Relaxed structures from a DFT study of Si on Al's site in AlN (P63mc)

They can include metastable forms, forms that only their symmetry keeps from distorting, and reference structures, such as a clean host or a free molecule. Many lattices were held, and may come from another functional. Learned potentials proposed many of the starting structures, and made any amorphous part.

A supercell with the defect (35 Al, 36 N and 1 Si atoms, charge -1), relaxed in r2SCAN:
72
Lattice="-7.7678 -2.6908 -4.9789 7.7678 2.6908 -4.9789 4.6607 -8.0725 4.9789" pbc="T T T"
N 1.57 -0.892 -8.063
N -1.534 -0.855 -7.984
Al 0.017 -1.788 -7.441
N -1.545 -4.489 -5.564
N 4.642 -4.526 -5.563
N -3.109 -1.79 -5.565
N 3.113 -1.805 -5.557
N 4.557 0.874 -5.637
N 1.573 -4.515 -5.548
N 0.007 -1.786 -5.548
Al 1.569 -6.311 -4.966
Al 4.639 -6.32 -4.978
Al -3.101 -3.591 -4.99
Al 0.023 -3.592 -4.987
Al 3.116 -3.563 -4.978
Al -1.549 -0.883 -4.985
Al 1.603 -0.901 -5
Al 6.255 1.612 -4.92
Si 5.189 -0.596 -4.803
N -4.647 -6.276 -3.08
N -1.556 -6.301 -3.1
N 1.545 -6.27 -3.063
N 4.659 -6.271 -3.077
N 7.752 -6.266 -3.1
N -3.111 -3.592 -3.112
N -0.013 -3.589 -3.091
N 3.095 -3.597 -3.069
N 6.209 -3.578 -3.081
N -1.564 -0.909 -3.091
N 1.568 -0.879 -3.112
N 4.665 -0.898 -3.091
N 7.816 -0.904 -3.007
Al -3.112 -7.183 -2.483
Al -0.001 -7.174 -2.492
Al 6.208 -7.174 -2.492
Al 3.104 -7.148 -2.468
Al -1.574 -4.501 -2.53
Al 1.528 -4.473 -2.461
Al 4.65 -4.481 -2.489
Al 7.766 -4.483 -2.489
Al -3.132 -1.807 -2.53
Al 0.021 -1.78 -2.524
Al 3.097 -1.798 -2.532
Al 6.25 -1.788 -2.469
Al 9.354 -1.801 -2.465
Al 4.683 0.921 -2.472
Al -4.639 -4.481 -2.434
N -1.619 -4.566 -0.657
N 0.117 -1.728 -0.671
N -1.54 -9.849 -0.595
N -0.009 -7.164 -0.592
N 6.178 -7.166 -0.595
N 3.081 -7.149 -0.569
N 10.867 -4.566 -0.56
N 4.642 -4.483 -0.59
N 7.76 -4.493 -0.591
N 1.494 -4.446 -0.561
N 3.137 -1.787 -0.621
Al -0.003 -8.953 -0.009
Al -1.589 -6.309 -0.008
Al 4.639 -6.275 0.013
Al 7.73 -6.29 -0.011
Al 1.528 -6.24 0.016
Al 3.077 -3.574 -0.001
Al 6.205 -3.598 -0.01
Al 1.603 -0.878 -0.012
Al -0.131 -3.464 0.058
N 1.558 -6.286 1.917
N 4.652 -6.29 1.914
N 7.778 -6.281 1.894
Al 3.101 -7.208 2.522
Al 6.217 -7.18 2.487

A supercell with the defect (35 Al, 36 N and 1 Si atoms, charge -1), relaxed in HSE06:
72
Lattice="-7.7678 -2.6908 -4.9789 7.7678 2.6908 -4.9789 4.6607 -8.0725 4.9789" pbc="T T T"
N 1.571 -0.893 -8.062
N -1.535 -0.854 -7.985
Al 0.016 -1.789 -7.444
N -1.545 -4.489 -5.565
N 4.641 -4.527 -5.562
N -3.109 -1.79 -5.566
N 3.117 -1.803 -5.555
N 4.557 0.87 -5.634
N 1.573 -4.515 -5.547
N 0.006 -1.786 -5.549
Al 1.569 -6.311 -4.966
Al 4.638 -6.32 -4.978
Al -3.101 -3.591 -4.99
Al 0.023 -3.591 -4.988
Al 3.116 -3.561 -4.979
Al -1.549 -0.883 -4.986
Al 1.605 -0.902 -5.002
Al 6.255 1.612 -4.92
Si 5.19 -0.595 -4.802
N -4.646 -6.275 -3.08
N -1.556 -6.3 -3.098
N 1.545 -6.27 -3.063
N 4.659 -6.271 -3.077
N 7.753 -6.266 -3.099
N -3.11 -3.592 -3.113
N -0.013 -3.59 -3.091
N 3.095 -3.597 -3.069
N 6.209 -3.578 -3.08
N -1.565 -0.909 -3.09
N 1.567 -0.879 -3.112
N 4.665 -0.898 -3.098
N 7.817 -0.906 -3.008
Al -3.112 -7.184 -2.483
Al -0.001 -7.174 -2.492
Al 6.208 -7.175 -2.493
Al 3.104 -7.148 -2.468
Al -1.575 -4.501 -2.529
Al 1.528 -4.472 -2.461
Al 4.65 -4.481 -2.488
Al 7.766 -4.483 -2.489
Al -3.132 -1.808 -2.53
Al 0.021 -1.781 -2.525
Al 3.097 -1.798 -2.534
Al 6.25 -1.787 -2.471
Al 9.354 -1.801 -2.465
Al 4.683 0.921 -2.473
Al -4.639 -4.48 -2.431
N -1.622 -4.564 -0.654
N 0.117 -1.728 -0.671
N -1.539 -9.849 -0.595
N -0.01 -7.164 -0.591
N 6.177 -7.166 -0.595
N 3.081 -7.149 -0.569
N 10.866 -4.566 -0.559
N 4.642 -4.483 -0.589
N 7.76 -4.494 -0.59
N 1.494 -4.446 -0.56
N 3.138 -1.787 -0.623
Al -0.002 -8.953 -0.009
Al -1.59 -6.309 -0.008
Al 4.638 -6.275 0.013
Al 7.73 -6.29 -0.011
Al 1.528 -6.239 0.016
Al 3.077 -3.573 -0.002
Al 6.205 -3.598 -0.009
Al 1.604 -0.878 -0.013
Al -0.131 -3.464 0.058
N 1.558 -6.286 1.918
N 4.652 -6.291 1.914
N 7.777 -6.281 1.895
Al 3.101 -7.208 2.522
Al 6.217 -7.18 2.487

A supercell with the defect (35 Al, 36 N and 1 Si atoms, charge -1), relaxed in PBEsol:
72
Lattice="-7.7678 -2.6908 -4.9789 7.7678 2.6908 -4.9789 4.6607 -8.0725 4.9789" pbc="T T T"
N -1.534 -0.86 -7.985
N 1.58 -0.895 -8.046
Al 0.018 -1.79 -7.446
N 4.541 0.882 -5.651
N -1.542 -4.484 -5.569
N 4.643 -4.533 -5.559
N -3.101 -1.792 -5.57
N 1.591 -4.493 -5.546
N 0.036 -1.783 -5.55
N 3.222 -1.741 -5.518
Al 1.575 -6.3 -4.969
Al 4.634 -6.33 -4.977
Al -3.1 -3.59 -4.995
Al 0.028 -3.589 -4.991
Al 3.138 -3.549 -4.97
Al -1.538 -0.883 -4.994
Al 1.626 -0.886 -4.995
Al 6.227 1.585 -4.92
Si 5.084 -0.657 -4.84
N -4.644 -6.264 -3.063
N -1.555 -6.307 -3.109
N 1.547 -6.267 -3.065
N 4.659 -6.273 -3.076
N 7.749 -6.26 -3.11
N -3.101 -3.586 -3.117
N -0.011 -3.59 -3.093
N 3.092 -3.597 -3.065
N 6.207 -3.578 -3.082
N -1.561 -0.907 -3.098
N 1.566 -0.882 -3.109
N 4.642 -0.912 -3.08
N 7.811 -0.905 -3.009
Al -3.107 -7.184 -2.48
Al 0.001 -7.175 -2.497
Al 3.103 -7.15 -2.471
Al 6.211 -7.169 -2.491
Al -1.568 -4.508 -2.54
Al 1.526 -4.473 -2.455
Al 4.649 -4.481 -2.488
Al 7.766 -4.478 -2.493
Al -3.133 -1.797 -2.542
Al 0.016 -1.783 -2.523
Al 3.085 -1.804 -2.506
Al 6.238 -1.782 -2.481
Al 9.354 -1.797 -2.466
Al 4.684 0.907 -2.483
Al -4.618 -4.467 -2.43
N -1.623 -4.586 -0.67
N 0.102 -1.737 -0.665
N -1.541 -9.856 -0.593
N -0.002 -7.169 -0.597
N 6.179 -7.158 -0.593
N 3.082 -7.148 -0.57
N 10.861 -4.578 -0.556
N 4.635 -4.48 -0.587
N 7.762 -4.478 -0.594
N 1.483 -4.444 -0.552
N 3.128 -1.791 -0.604
Al 0.002 -8.958 -0.017
Al -1.581 -6.323 -0.011
Al 4.636 -6.272 0.015
Al 7.729 -6.272 -0.015
Al 1.529 -6.24 0.015
Al 3.068 -3.574 0.009
Al 6.203 -3.593 -0.017
Al 1.593 -0.884 -0.002
Al -0.169 -3.475 0.058
N 1.561 -6.282 1.919
N 4.652 -6.29 1.918
N 7.779 -6.283 1.892
Al 3.101 -7.209 2.524
Al 6.217 -7.181 2.488

A supercell with the defect (35 Al, 36 N and 1 Si atoms, charge -1), relaxed in RPBE:
72
Lattice="-7.7678 -2.6908 -4.9789 7.7678 2.6908 -4.9789 4.6607 -8.0725 4.9789" pbc="T T T"
N -1.533 -0.858 -7.984
N 1.58 -0.895 -8.046
Al 0.019 -1.79 -7.447
N 4.539 0.882 -5.652
N -1.542 -4.485 -5.569
N 4.643 -4.534 -5.559
N -3.101 -1.792 -5.57
N 1.59 -4.494 -5.546
N 0.034 -1.783 -5.549
N 3.217 -1.745 -5.519
Al 1.575 -6.301 -4.969
Al 4.634 -6.33 -4.978
Al -3.099 -3.59 -4.996
Al 0.028 -3.589 -4.991
Al 3.137 -3.549 -4.971
Al -1.539 -0.883 -4.995
Al 1.625 -0.887 -4.996
Al 6.229 1.582 -4.92
Si 5.094 -0.651 -4.838
N -4.643 -6.264 -3.064
N -1.555 -6.307 -3.108
N 1.546 -6.267 -3.065
N 4.659 -6.272 -3.076
N 7.75 -6.26 -3.109
N -3.101 -3.587 -3.117
N -0.011 -3.59 -3.093
N 3.092 -3.597 -3.065
N 6.207 -3.578 -3.082
N -1.561 -0.908 -3.098
N 1.566 -0.881 -3.109
N 4.642 -0.912 -3.08
N 7.813 -0.905 -3.009
Al -3.108 -7.184 -2.48
Al 0.001 -7.175 -2.496
Al 6.211 -7.169 -2.491
Al 3.103 -7.149 -2.471
Al -1.568 -4.507 -2.541
Al 1.526 -4.473 -2.454
Al 4.649 -4.481 -2.488
Al 7.766 -4.478 -2.493
Al -3.132 -1.798 -2.543
Al 0.016 -1.782 -2.524
Al 3.085 -1.804 -2.509
Al 6.239 -1.781 -2.482
Al 9.355 -1.798 -2.466
Al 4.685 0.908 -2.484
Al -4.619 -4.468 -2.429
N -1.623 -4.588 -0.67
N 0.106 -1.734 -0.666
N -1.54 -9.855 -0.592
N -0.003 -7.169 -0.596
N 6.178 -7.158 -0.593
N 3.082 -7.148 -0.57
N 10.861 -4.579 -0.555
N 4.634 -4.48 -0.587
N 7.762 -4.478 -0.594
N 1.482 -4.443 -0.552
N 3.13 -1.79 -0.605
Al 0.002 -8.958 -0.017
Al -1.582 -6.324 -0.01
Al 4.636 -6.272 0.015
Al 7.727 -6.272 -0.014
Al 1.528 -6.239 0.015
Al 3.067 -3.574 0.008
Al 6.202 -3.593 -0.017
Al 1.596 -0.883 -0.002
Al -0.17 -3.472 0.058
N 1.561 -6.283 1.919
N 4.651 -6.29 1.918
N 7.779 -6.283 1.892
Al 3.101 -7.21 2.525
Al 6.218 -7.181 2.488
